DFT results

rhombohedral KNa₃GeNb₂TeO₁₂ (R3, rhombohedral), interstitial He atom
functional: r2SCAN
binding energy of one added He atom: -0.47 eV
volume that one added He atom takes up: 6.1 Å³
change of the cell's net moment with one He atom added: 0.00 μB

Pd4In3Al (R3)
functional: r2SCAN
density: 9.70 g/cm³
energy above competing phases: 39 meV/atom
cohesive energy: 4.02 eV/atom
states at Fermi level: 0.31 per eV per atom

triclinic Bi₂TiO₅ (P1, triclinic)
functional: HSE06
theoretical least direct gap: 3.89 eV
theoretical band gap with spin-orbit coupling: 3.63 eV

orthorhombic CaGeAs (Cmcm, orthorhombic)
functional: r2SCAN+rVV10
net magnetic moment: 0.0 μB per atom

rhombohedral Sc₂ZrC₂ (R3̄m, rhombohedral)
functional: r2SCAN+rVV10
remark: the magnetic order is undecided
net magnetic moment: 0.0 μB per atom

Mg4CoV3P16O48 (P1)
functional: r2SCAN+U
bulk modulus: 67 GPa

orthorhombic KMn₅Ge₃ (Cmcm, orthorhombic)
functional: r2SCAN
volume: 19 Å³ per atom

MnFe3As8 (P2/m)
functional: r2SCAN
bulk modulus: 109 GPa